Computed values

1. bare W(110), bis(cyclopentadienyl)dihydridomolybdenum adsorbed, 1.13 nm² cell, gas at 10 Pa: transition-state theory on optB88-vdW//r2SCAN+rVV10 (remark: not checked against measurements; the adsorbed molecule has a nearly broken bond) log10 of the equilibrium fractional coverage by the intact molecule, ignoring reactions (250 °C) 0.0
2. W on Ga's site with added H near the interface of amorphous Al2O3 on amorphous InGa3Zn2O8, 0.6 Å into the amorphous InGa3Zn2O8 from interface 1: TASK (remark: one site in one model; one charge is only metastable; the glass itself may hold the carrier; the passivant doesn't stay bonded at the defect; includes a wider rearrangement of the stack; an unsure charge correction; the same calculation in HSE06 missed its lab check) transition level above valence band of amorphous InGa3Zn2O8 (+4/+1) 2.87 eV
3. decomposition of surface-bound COOH to surface-bound COH and oxygen adatom on Mo(110): RPBE//rev-vdW-DF2 (remark: not checked against measurements) reaction energy (each species adsorbed separately) -1.48 eV
4. 2×1-reconstructed clean Si(001) surface at +3.0% biaxial in-plane strain, reaction Sn (adatom) + Si (top layer) → Sn (top layer) + Si (adatom) (incorporation of an adatom), 2.51 nm² supercell: HSE06-D3(BJ)//r2SCAN+rVV10 (remark: not checked against measurements; includes a rearrangement of the surface) incorporation energy (negative if favourable) 0.00 eV
5. amorphous InGaZnO4, O atom (bonded to 1 In, 2 Ga and 1 Zn; 3.96 Å from the defect) at interstitial H (charge -1; as H on metal; nearest metals Ga at 1.9 Å, In at 1.9 Å, Ga at 3.2 Å, Ga at 3.2 Å and Ga at 3.4 Å): r2SCAN (remark: not checked against measurements; a learned potential made the glass; usually not the lowest form at this charge; includes a lasting rearrangement of the glass; without the cell's charged background, about 0.2 eV higher per unit of positive charge; with the core hole its sign may differ) initial-state O 1s binding-energy shift (relative to its element's mean in the defect-free film) 0.81 eV, initial-state O 1s binding-energy shift (relative to the same atom without the defect) 0.05 eV
6. the gas-phase reaction BH2(NEt2) → BH + HNEt2: ωB97M(2)//PBE0-D3(BJ) (remark: not checked against measurements; the saddle lies below the separated products; the program warned about an electronic state) activation enthalpy at 298 K (one step) 442.2 kJ/mol
7. amorphous Al2O3 bearing 7.2 OH per nm², with adsorbed NH3, molecularly adsorbed at 0.90 per nm²: RPA@PBEsol//r2SCAN+rVV10 (remark: not checked against measurements; one small patch, and a learned potential made the glass; the surface is metastable, as it has a lower form) adsorption energy (negative if bound) -1.11 eV
8. free-standing (101) slab of polar orthorhombic (Pca21) HfO2 with 8 cation layers, polar axis along c, 3 H2O adsorbed on each surface and 1 H⁺ transferred from the positive to the negative surface per 36 Å² cell: r2SCAN+rVV10 (remark: not checked against measurements) spacing between cation layers 7 and 8 (counted from the polarization's positive face) 1.777 Å
9. slab of Ge(111) whose top-layer atoms are each capped with one H, etch step (*Ge)3GeH + HBr(g) → (*Ge)3GeBr + H2(g) (HBr replacing H), cell area 1.25 nm²: r2SCAN+rVV10 (remark: its k-points omit Γ, so the gap may be too wide) lowest unoccupied level of the slab (after the step, with any gaseous product gone, relative to vacuum) -3.49 eV
10. amorphous In-Ga-Zn oxide (In:Ga:Zn = 5:1:6), In atom (bonded to 4 O and 1 H; to 4 O without the defect; 2.02 Å from the defect) at an O vacancy holding one H (charge +1; as H on metal; the missing O was bonded to 2 In and 2 Zn; nearest metals Zn at 1.9 Å, In at 2.0 Å, In at 2.2 Å, Zn at 2.4 Å and Zn at 3.0 Å): LAK on r2SCAN geometries (remark: such values missed their lab check, which had only other elements; a learned potential made the glass) quadrupole coupling C_Q of ¹¹⁵In 203 MHz
11. process e⁻ + SiCl2(OH) → SiCl2⁻ + OH (DEA, gas phase): B2GP-PLYP-D3(BJ)//ωB97X-D3(BJ) (remark: not checked against measurements) thermochemical threshold energy at 0 K 2.41 eV
12. wurtzite GaN carrying Be on the cation sublattice at 8.33% site occupancy and O on the anion sublattice at 8.33% site occupancy, 0 GPa, one Ga44Be4N44O4 quasirandom supercell, lowest of the unconstrained ferroelectric switching paths found, 48 formula units: PBEsol (remark: not checked against measurements) switching barrier 107.2 meV per formula unit
13. gaseous TaF⁻, quartet, anion of: tantalum monofluoride: ωB97X-D3(BJ) zero-point energy 0.033 eV, harmonic wavenumber 533 cm-1
14. aqueous [SiF5(H2O)]⁻ ion, six-coordinate octahedral, total spin 0: B3LYP-D4/C-PCM with no outer waters highest harmonic wavenumber 3804 cm-1
15. SiMe3Cl adsorbed on bare Al(111), coverage 0.91 per nm², intact: r2SCAN+rVV10 shortest nonbonded distance from adsorbate Cl to surface Al 3.40 Å, largest change in Si-Cl bond length on adsorption 0.016 Å
16. pseudomorphic Rh on 1L-WS2: r2SCAN+rVV10 biaxial misfit strain (positive if stretched) (against its own fcc (111)) 18.3 %